CaPb (I4/mmm), with the lattice vectors of CaIn / DFT (LDA) / calculated energy band gap 0.00 eV
Bi2FeAlO6 (R3), +2.4% biaxial strain in the (11-20) plane, other dimensions held / MACE-MPA-0 (machine-learned potential) / E_strained − E_unstrained 9.225 meV/atom / mean in-plane stress σ∥ (positive = tensile) 4.573 GPa